Calculated properties

Mn2Al5 in R-3m by r2SCAN -> density of states within about 0.4 eV of the Fermi energy 0.391 states/eV per atom
Pt4Cu2Al9 in P-1, Li-on-Cu substitution, 1/4 substitution by PET-OMat-S (machine-learned potential) -> ΔE_sub 0.41 eV
Au3Ag7In2 in P3m1, Li-on-Ag substitution (site 1 of 7), 1/28 substitution by HSE06 (remark: doubtful: it includes the strain energy of another functional's geometry) -> ΔE_sub -0.74 eV
Zr2Fe3Si in P63/mmc, Hf-on-Zr substitution, doped with 25% hafnium by r2SCAN -> density of states within about 0.4 eV of the Fermi energy 0.431 states/eV per atom, DOS spin polarization near EF 8.02 %, total spin moment per cell 8.465 Bohr magnetons, maximum site-projected spin moment 2.011 Bohr magnetons
WP4 in C2/c by PET-MAD-S 1.6 (machine-learned potential) -> Hill shear modulus 100.7 GPa, VRH Young's modulus 243.7 GPa, Poisson's ratio from the Hill-averaged bulk and shear moduli 0.209, vL (polycrystal) 6.611 km/s, aggregate shear-wave velocity VS 4.008 km/s, elastic Debye temperature θD 520.1 K
Si6C5Ge in Pm, B-on-C substitution (site 3 of 5), 1/10 substitution by GFN1-xTB (tight binding) -> density of states within about 0.4 eV of the Fermi energy 0.068 states/eV per atom
Zr2NbSi2 in P4/mbm by r²SCAN+D3(BJ)-ATM -> density of states within about 0.4 eV of the Fermi energy 0.457 states/eV per atom
TaWS3Se in Pm by r²SCAN+D3(BJ) -> E_f -1.04 eV per atom
Hf3NbAl2 in P-3m1 by PET-MAD-S 1.6 (machine-learned potential) -> frequency of the lowest Γ-point optical mode (negative values denote imaginary frequencies) 41.27 cm-1
Mg4Pd5Au in P4/mmm by PET-OMat-S (machine-learned potential) -> V/N 16.3 Å³/atom
TiNb2Mo(110) surface in Fm-3m, film thickness 6.8 Å by r²SCAN+SOC -> density of states within about 0.2 eV of the Fermi energy 1.367 states/eV per atom
TiNbPdZn in P4mm, (110) surface, 4.0 Å film by PET-OMAD-S (machine-learned potential) -> E_surf 1.77 J/m2
Y3ScAg2(110) surface in P4/mmm, film thickness 5.0 Å by HSE06 -> work function Φ 2.98 eV
ordered Mg0.5Cd0.5Zr3 in Cmmm by r2SCAN -> E_f -0.03 eV per atom
In2AlP3 in P21, neutral Al-site vacancy, 24-atom host supercell, chemical potentials taken from the elemental phases by LDA (remark: doubtful: it includes the strain energy of another functional's geometry) -> defect formation enthalpy ΔHf 4.31 eV
La2AuSb4 in P-4m2 by PBEsol -> density of states within about 0.4 eV of the Fermi energy 0.463 states/eV per atom, Hill shear modulus 32.58 GPa, VRH Young's modulus 84.37 GPa, C11 112.2 GPa, C12 62.97 GPa, C13 47.30 GPa
TaWMo2N4 in P-3m1, Bi substituting for Mo, 1 in 8 by r²SCAN+rVV10 -> density of states within about 0.4 eV of the Fermi energy 0.375 states/eV per atom
ordered In0.2Ga0.2Al0.6As0.6Sb0.4 in C222 by HSE06 -> V/N 26.4 Å³/atom
LiNd2O3H(010) surface in Immm, film thickness 5.5 Å by PBEsol -> maximum site-projected spin moment 2.858 Bohr magnetons
LaFe2AlO6(100) surface in Imm2, film thickness 5.6 Å by HSE03 -> conduction band minimum below the vacuum level 3.65 eV
Ca2Pt2Cd(010) surface in Immm, film thickness 5.8 Å by BEEF-vdW (remark: doubtful: it includes the strain energy of another functional's geometry) -> E_surf 0.90 J/m2
Rh5Cu(101) surface in P4/mmm, film thickness 10.4 Å by SOGGA -> work function Φ 4.71 eV
Nb2V2C3 in C2/m by PBEsol -> frequency of the lowest Γ-point optical mode (negative values denote imaginary frequencies) 194.6 cm-1
uranium arsenide(001) surface in Fm-3m, film thickness 11.4 Å by r²SCAN+SOC -> work function Φ 3.88 eV